Calculated properties

Within r2SCAN + SOC + Boltzmann transport with a constant mean free path, Hf₂PdSb₃ [P-4m2] (r2SCAN-optimized geometry) (remark: not checked against measurements) is found to have a transverse orbital magnetoresistance Δρ/ρ (averaged over three axes, with field times mean free path at 100 T nm) of 2.5 %, a transverse orbital magnetoresistance Δρ/ρ (averaged over three axes, with field times mean free path at 1000 T nm) of 73 %, a longitudinal orbital magnetoresistance Δρ/ρ (averaged over three axes, with field times mean free path at 100 T nm) of 0.86 % and a longitudinal orbital magnetoresistance Δρ/ρ (averaged over three axes, with field times mean free path at 1000 T nm) of 10 %.
Within r2SCAN + Boltzmann transport with a constant mean free path, HfSn [P2₁3] (r2SCAN-optimized geometry) (remark: not checked against measurements; the lattice has imaginary phonons at 295 K in one or more functionals) is found to have a transverse orbital magnetoresistance Δρ/ρ (averaged over three axes, with field times mean free path at 100 T nm) of 0.88 %, a transverse orbital magnetoresistance Δρ/ρ (averaged over three axes, with field times mean free path at 1000 T nm) of 37 %, a longitudinal orbital magnetoresistance Δρ/ρ (averaged over three axes, with field times mean free path at 100 T nm) of 0.55 % and a longitudinal orbital magnetoresistance Δρ/ρ (averaged over three axes, with field times mean free path at 1000 T nm) of 18 %.